Computed values

1. monoclinic HfO$_{2}$ [P2$_{1}$/c, monoclinic], Nb$_\text{Hf}$-N$_\text{i}$ associate, charge +1, spin 1/2, about C1 symmetry, nucleus: O with 1 Nb at 1.98 Å and 2 Hf at 2.10 to 2.14 Å, 2.9 Å from the atom with the most spin: PBEsol on HSE06 geometries (remark: this charge is never the stable one) ¹⁷O Fermi contact term -4.05 MHz, ¹⁷O dipolar hyperfine coupling T (A∥ = a$_{iso}$ + 2T) -3.53 MHz, Voronoi spin population of the atom 0.019 electrons
2. formation of SiHF(CH$_{3}$)$_{2}$ and SiH$_{3}$(OH) from SiH(CH$_{3}$)$_{2}$(OSiH$_{3}$) and HF in aqueous solution, 1 M undissociated species in pure water, implicit solvent only: ωB97M-V/SMD//B3LYP-D4 (remark: checked against only a few measurements; the continuum hydrates HF too weakly) ΔG at 25 °C -33.8 kJ mol⁻¹, reaction energy (electronic, no ZPE or thermal corrections) -29.7 kJ mol⁻¹